First-principles data

According to GW (G₀W₀@PBEsol), HfZrO4 [Pmmn] (+1.5% biaxial strain in the (001) plane) has a computed band gap of 5.61 eV.